Computed values

crystal & symmetry & case & functional & result \\
\hline
TiAg2Pt & P4/mmm & - & PET-OMat-S (machine-learned potential) & second-order elastic constant C11 161.5 GPa; second-order elastic constant C12 162.7 GPa; second-order elastic constant C13 97.82 GPa; second-order elastic constant C33 151.3 GPa; second-order elastic constant C44 21.66 GPa \\
SnPt2STe4Se & Cm & +4.5% shear strain between [001] and [010] & HISS & average DOS within approximately ±0.2 eV of the Fermi level 0.075 states/eV per atom \\